Calculated properties

polar orthorhombic (Pca21) Hf0.5Zr0.5O2 with Mg on 6.25% of the cation sites and Ta on 12.5% of the cation sites, stress-free, one quasi-random Hf13Zr13Ta4Mg2O64 cell, single domain, axis 1 the long one and 3 along the polarization as counted from fluorite by r2SCAN+rVV10 (remark: not checked against measurements) -> elastic constant C44 88 GPa, elastic constant C55 86 GPa, elastic constant C66 125 GPa
polar orthorhombic (Pca21) Hf0.5Zr0.5O2 with La on 6.25% of the cation sites, Gd on 6.25% of the cation sites and compensating vacancies on 3.12% of the O sites, stress-free, one quasi-random Hf14Zr14La2Gd2O62 cell, single domain, axis 1 the long one and 3 along the polarization as counted from fluorite by GGA-PBEsol (remark: not checked against measurements) -> elastic constant C44 70 GPa, elastic constant C55 61 GPa, elastic constant C66 91 GPa
Sn-alloyed polar Pca2₁ ZrO2 with Sn on 6.25% of cation sites, (001) film, -2% biaxial strain, Zr30Sn2O64 SQS cell, single domain, axis 1 = long axis, axis 3 ∥ P (fluorite reference) by DFT-LDA (remark: not checked against measurements) -> elastic constant C44 90 GPa, elastic constant C55 100 GPa, elastic constant C66 146 GPa
Sn-alloyed polar Pca2₁ Hf0.5Zr0.5O2 with Sn on 6.25% of cation sites, (111) film, +2% biaxial strain, Hf15Zr15Sn2O64 SQS cell, single domain, axis 1 = long axis, axis 3 ∥ P (fluorite reference) by DFT-LDA (remark: not checked against measurements) -> elastic constant C44 85 GPa, elastic constant C55 71 GPa, elastic constant C66 117 GPa
polar orthorhombic (Pca21) Hf0.5Zr0.5O2 with Mg on 3.12% of the cation sites and Ta on 6.25% of the cation sites, zero external stress, one Zr15Hf14Ta2MgO64 SQS supercell, one domain, index 1 for the long axis and 3 for the polar axis, pointing along P relative to fluorite by HSE (remark: not checked against measurements) -> elastic constant C44 92 GPa, elastic constant C55 83 GPa, elastic constant C66 123 GPa
Pca2_1 HfO2:Ca with 3.12% Ca on the cation sublattice and 1.56% compensating plus 3.12% uncompensated V_O on the O sublattice, zero external stress, one Hf31CaO61 SQS supercell, one domain, index 1 for the long axis and 3 for the polar axis, pointing along P relative to fluorite by HSE (remark: not checked against measurements) -> elastic constant C44 91 GPa, elastic constant C55 80 GPa, elastic constant C66 119 GPa
polar orthorhombic (Pca21) ZrO2 with Sc on 6.25% of the cation sites and Cl on 3.12% of the anion sites, stress-free, one quasi-random Zr30Sc2O62Cl2 cell, single domain, axis 1 the long one and 3 along the polarization as counted from fluorite by DFT-LDA (remark: not checked against measurements) -> elastic constant C44 81 GPa, elastic constant C55 88 GPa, elastic constant C66 122 GPa